Computed values

* wurtzite GaN, defect pair of Cd at the Ga position and Mn at the Ga position (Cd_Ga–Mn_Ga), charge 0, spin 3/2, about Cs symmetry, nucleus: Mn with 4 N at 1.79 to 1.94 Å, part of the defect and with the most spin: DD-PBE0 on HSE06 geometries (remark: transition-metal guests' couplings missed their lab check; the orbital term is left out, and may be large) ⁵⁵Mn isotropic hyperfine coupling constant -88.7 MHz, ⁵⁵Mn anisotropic hyperfine coupling b (A∥ = a + 2b) -42.6 MHz